At the HSE06+D3 level, Sc₂Sb₂S₃Te₃ [Pm, No. 6] shows a cell volume per atom of 27.5 Å³ per atom.

At the r2SCAN level, Ag2Cu2In [R-3m] shows a cell volume per atom of 16.5 Å³ per atom.